Calculated properties

[r²SCAN+rVV10] SiO2(101) (α-cristobalite, 4.9 single silanols/nm²), band of the O-H stretch of OH bonded to Si (one mode per cell) at the reacting site before the step Ga-O-H* + HfCl4 → Ga-O-HfCl3* + HCl (earlier: GaMe3 binds at O-H and loses Me as CH4, then H2O replaces the grafted group's Me with OH, releasing CH4 (twice)), 1.6 nm² cell: avg. bond length (stretching bonds) = 0.962 Å, bond-parallel Cartesian force constant k∥ between the two bonded atoms = 49.9 eV/Å²